## α-cristobalite SiO2(101) with 4.9 single Si-OH groups per nm², reaction O-Zr(NEtMe)3* + NH3 → O-Zr(NH2)(NEtMe)2* + HNEtMe (co-reactant's ligand exchange; following O-H* + Zr(NEtMe)4 → O-Zr(NEtMe)3* + HNEtMe; the grafted Zr is bonded to one O and one OH of the surface), 1.63 nm² cell
r2SCAN+rVV10 results
remark: this method missed its lab check on barriers; a lower path may exist; the path ends above the lowest product, and the step's own rise may be far lower
overall kinetic barrier for reaction and desorption (largest cumulative climb between any state and a later one): 1.42 eV

## vitreous GeO2, reaction Ge-O + NH3 → Ge-NH2 + H-O of one molecule with one Ge-O bond, at one 1.76 Å bond picked as typical, with the attacked Ge bonded to O at 1.74, O at 1.75, O at 1.76 and O at 1.77 Å, and the leaving O to 2 Ge at an angle of 126° to the bond
r2SCAN+rVV10 results
remark: this method missed its lab check on reaction energies; a learned potential made the glass; other bonds change too; the attacked bond doesn't fully break
energy of reaction from the separated gas molecule and glass, negative when energetically favored: -0.03 eV

## Ru_Si at the coincidence interface of tetragonal WSi2(110) with 3C-SiC(111) terminated by Si, one solute atom per 0.71 nm², matched at 4:9 surface cells, rotated by 0.2°, SiC strained by -1.7% and -2.5%
RPBE results
remark: the same calculation in r2SCAN missed its lab check; an idealized interface, with no sites tried inside the SiC
change in Griffith work of interfacial separation per solute atom (Rice-Wang, negative if embrittling), solute on the WSi2 fracture surface: -0.43 eV

## OH-decorated Si dangling bond with three Si back-bonds near the HfSiO4/Si(001) interface, 0.6 Å into the Si from interface 2, the lower (001) face of Si against HfSiO4
HISS results
remark: one site in one model; the site was built around H, so may be tight; a lower structure may be missing; its depth differs with its charge; not checked against measurements
dissociation energy into the defect plus a free OH radical (positive if bound), charge 0 conserved: 4.79 eV
E_bind (> 0 for bound) with respect to free OH•, EF at VBM(Si): 4.59 eV
OH binding energy vs. the free radical, positive when bound, EF at Si mid-gap: 4.79 eV
passivation energy relative to a free OH radical (positive for binding), EF at the conduction-band edge of Si: 4.59 eV

## m-ZrO2, O–Ge defect pair (O_i–Ge_Zr), charge +2, at a 3-fold site of O, C1 symmetry, local vibrational mode: the highest of 2, mainly a stretch of O-O
r²SCAN results
remark: its lab check passed, but had no case like this
harmonic wavenumber shift Δν̃ of the doubly ¹⁸O-labeled defect relative to the ¹⁶O/¹⁶O defect: -23.1 cm-1
isotopic shift in harmonic frequency on substituting ¹⁸O for ¹⁶O at a site 1.47 Å from the defect's O: -25.6 cm-1

## rhombohedral Sb2Te3 (R-3m), Bi on Te's site, on the 6c site with 3 Sb neighbours at a mean 3.00 Å
HSE06 + a hydrogenic model with r2SCAN's band mass results
remark: an unsure finite-size correction; spin-orbit coupling matters here, and is left out; this method missed its lab check
transition level ε(0/-) measured from the VBM: 0.00 eV
transition level ε(0/-) measured down from the CBM: 0.47 eV

## C on Si's site with added H near the interface of pseudomorphic Si0.75Ge0.25 on Si(001), 3.4 Å into the Si from interface 1
HSE06 results
remark: one site in one model; shallow levels aren't counted
thermodynamically stable charge state for EF at the Si0.75Ge0.25 valence band maximum: 0.00 e
lowest-energy charge state with the Fermi level at the Si0.75Ge0.25 CBM: -1 e

## aqueous SiH2(OH)-SnH3 + F⁻ reaction (Si–Sn cleavage, SiGeSn cluster model), 3 further explicit waters, etchant at 1 mol/L, associative path
LC-ωPBE-D3(BJ)/SMD//B3LYP-D4 results
remark: this method missed its lab check; rough, as its top isn't a saddle
largest free energy barrier at 25 °C measured from the reactants or any preceding minimum: 42.2 kJ mol⁻¹
decadic logarithm of the Eyring–Polanyi rate per bond in s⁻¹ at 25 °C with etchant at 1 mol dm⁻³: 5.4

## 4H-SiC (#186), Mg–Mg defect pair (Mg_Si–Mg_Si), 4H polytype, charge 0, spin 2, on the hexagonal site of Si and the quasi-cubic site of Si, about C1 symmetry, nucleus: C with 3 Si at 1.82 to 1.84 Å and 1 Mg at 2.08 Å, 3.21 Å from the atom with the most spin
DD-PBE0 on HSE06 geometries results
remark: a state with opposed spins is lower; the ground state is unsure
¹³C Fermi contact term a: 6.23 MHz
dipolar part of the ¹³C hyperfine interaction, (A∥ − A_iso)/2: 4.78 MHz
Voronoi spin population of the atom: 0.205 electrons

## the reaction SiH3N(CH3)2* → SiH2N(CH3)2* + H* on Si-terminated TaSi2(10-12) precovered with 15.7 F per nm², 1.53 nm² cell
r2SCAN+rVV10//rev-vdW-DF2 results
remark: the same calculation in rev-vdW-DF2 missed its lab check on clean surfaces' barriers; the surface itself rearranges; the layer rearranges into a lower form than its reference; it may split as it lands; the layer has a lower arrangement that the search missed; the barrier may be too high, as the path starts above the reactants' lowest state; counts from the reactant's rearranged layer; the top may be too high, as its layer is in a higher form than the reactant's; the search may have missed a lower arrangement of the layer; may include a further rebuilding of the surface
activation barrier relative to the adsorbed reactant: 0.82 eV

## calcium- and titanium-codoped wurtzite AlN, with 8.33% and 8.33% of cation sites occupied, respectively, (0001) film at -2% biaxial strain, one quasi-random Al40Ca4Ti4N48 cell, uniform polarization reversal through the layered hexagonal structure
LDA results
remark: the same calculation in r2SCAN+rVV10 missed its lab check; real films switch at far lower fields
forward intrinsic coercive field (maximum-slope estimate from the switching path): 39.7 MV/cm
intrinsic switching field from the maximum slope of the energy path, backward: 38.7 MV/cm

## polar o-Hf0.5Zr0.5O2 co-doped on the cation sublattice with Ga (6.25%) and P (6.25%), stress-free, one quasi-random Hf14Zr14Ga2P2O64 cell, single domain, axis 1 the long one and 3 along the polarization as counted from fluorite
r²SCAN results
remark: not checked against measurements
stiffness matrix element C44: 76 GPa
stiffness matrix element C55: 54 GPa
stiffness matrix element C66: 71 GPa

## CuAu-I ordered GaInAs2 (#115), H–vacancy defect pair (H_i–Va_In), In and Ga in alternate (001) planes (the real alloy is mostly random), charge -2, Cs symmetry
RPBE at r2SCAN's lattice results
defect bond length d_H-As from a single-k-point calculation in the 64-site supercell: 1.528 angstrom

## reaction Si3H8* → SiH3SiH2* + SiH3* on Si-terminated C54-TiSi2(111) precovered with 3.9 (Cp) per nm², 1.82 nm² cell
RPBE//rev-vdW-DF2 results
remark: the layer has a lower arrangement that the search missed; the saddle has no imaginary mode on a rigid slab; the layer rearranges into a higher form than its reference, and a lower one may exist; DFT didn't follow the whole path
transition-state energy relative to the gas-phase reactant: 3.89 eV

## aqueous conversion of [TaO(C6H4NO2)(OH)3]⁻ (distorted octahedral, singlet, ligand bound by 1 carboxyl O and 1 ring N) to [Ta(C6H4NO2)(OH)5]⁻ (pentagonal bipyramidal, singlet, ligand bound by 1 carboxyl O and 1 ring N), balanced by liquid water; ligand, in any protonation state: picolinate
ωB97M-V/SMD//B3LYP-D4 with no outer waters results
remark: not checked against measurements
standard Gibbs free energy change at 25 °C: 24.9 kJ mol⁻¹

## glassy phosphosilicate network of composition Si32P4O74 with 0.125 P atoms per Si, reaction Si-O + CH3OH → Si-OCH3 + H-O of one molecule with one Si-O bond, at one 1.61 Å bond picked as typical, with the attacked Si bonded to 4 O, and the leaving O to 2 Si at an angle of 162° to the bond
r2SCAN on r2SCAN+rVV10 geometries results
remark: the same calculation in r2SCAN+rVV10 missed its lab check on reaction energies; the glass is a bond-switching model
energy of reaction from the separated gas molecule and glass, negative when energetically favored: 0.97 eV

## shorted Rh(110)/t-ZrO2(100) (P42/nmc)/Rh(110) capacitor, 8 cation planes thick, clamped to the polar phase's lattice, pseudocubic indices, fourfold axis in the plane along the polar phase's long axis, fcc Rh strained to fit the film, abrupt single-domain model
RPBE on r2SCAN+rVV10 geometries results
remark: the same calculation in HSE06 missed its lab check
average electron Schottky barrier of the top and bottom interfaces: 1.56 eV
p-type SBH (average of both contacts): 2.57 eV

## amorphous In-Zn oxide (In:Zn = 5:1), In atom (bonded to 5 O; 3.96 Å from the defect) at an O vacancy (charge 0; the missing O was bonded to 3 In; nearest metals In at 1.7 Å, In at 1.8 Å, In at 2.1 Å, In at 3.5 Å and In at 3.8 Å)
HSE06 on r2SCAN geometries results
remark: such values missed their lab check, which had only other elements; a learned potential made the glass; it may ionize in a larger cell
¹¹⁵In quadrupolar coupling constant C_Q: 240 MHz

## hexagonal WC (#187), WC-type structure, in compression along [10-10], other stresses relaxed
PBEsol results
remark: not checked against measurements; in r2SCAN an instability sets in before the peak
compressive σ_ideal (Cauchy stress, first peak): 103.9 GPa
compressive strain (L0 − L)/L0 at the stress peak: 15.3 %

## Ba-Ta co-doped Pbcn HfO2 (3.12 cat.% Ba, 6.25 cat.% Ta), stress-free, one quasi-random Hf29Ta2BaO64 cell
HSE06 on r2SCAN+rVV10 geometries results
remark: not checked against measurements
highest occupied electronic level measured from that of the polar Pca2_1 structure, with energies lined up at the anions: -0.40 eV
CBM relative to the polar Pca21 phase's CBM, anion-aligned: 0.22 eV

## SiO2/Si(001) (model 3), Si dangling bond (backed by three Si, a centre of the Pb family) near the interface, 0.9 Å into the Si from interface 1, total charge 0, reaction: Si-H + H2O → Si-OH + H2
r2SCAN+rVV10 + transition-state theory with a kT/h prefactor results
remark: one path at one site in one model; the reactants have a lower arrangement; not checked against measurements
log10 kf (kf in s⁻¹, ZPE-corrected) at 125 °C: -1.1
log10 kf (kf in s⁻¹, ZPE-corrected) at 400 °C: 4.8

## HfH(NH2) on the mixed hafnium/nitrogen-terminated HfN (100) surface
rev-vdW-DF2 results
Bader charge on the adsorbate (net): -0.29 e
ΔΦ_ads at an area of 1.03 nm² per adsorbate: -0.02 eV
maximum harmonic vibrational wavenumber of the adsorbate: 3394 cm-1

## Ag(111) (clean surface), ordered monolayer of the phosphonic acid C11H26NO3P (R-PO(OH)2 → RPO3H* + ½ H2, R = 11-aminoundecyl), 3.97 molecules per nm², 2 per cell
BEEF-vdW on rev-vdW-DF2 geometries results
remark: not checked against measurements
monolayer formation energy per molecule from the uncoated substrate and the vapor (negative values favorable): -1.51 eV
surface work function prior to functionalisation: 4.67 eV

## Ti occupying Al sites at the coincidence-lattice interface of Al3Sc(111) against N-terminated TaN(0001) (WC structure), one solute atom per 0.87 nm², matched at 1:4 surface cells, rotated by 0°, TaN strained by -1.6% and -1.6%
PBEsol results
remark: the same calculation in r2SCAN missed its lab check; an idealized interface, with no sites tried inside the TaN; a lower, rearranged form isn't counted; the conductor would break within itself first; the fracture surfaces are metastable
change in Griffith work of interfacial separation per solute atom (Rice-Wang, negative if embrittling), solute on the Al3Sc fracture surface: 1.47 eV